Simulation summary

Within r2SCAN with HSE06 band edges, H_i in P2Te2O9 in Cc, no. 9 is found to have a (+1/-1) transition level above the valence band of 3.61 eV and a (+1/-1) transition level below the conduction band of 1.46 eV.
Within DFT (r2SCAN), the (F_i + F_i) complex in wurtzite GaN is found to have a (-1/-2) double acceptor level above the valence band of 1.62 eV.
Interstitial O in Sr2O(CN2) in R-3m (in the growth that favours it most) was studied in r2SCAN with HSE06 band edges (remark: further charges may be stable), where its defect formation energy with E_F halfway between the VBM and CBM equals 3.79 eV.
Within DFT (r2SCAN), a dilute W dopant in Ru2Si in Pnma, no. 62 (remark: it replaces Si; with a chemical potential of -1.32 eV for the replaced atom) is found to have a heat of solution ΔH_sol from the pure element of -0.12 eV.